Al$_8$Cu$_4$Y in I4/mmm / GGA-PBE / ΔH$_f$ -0.31 eV/atom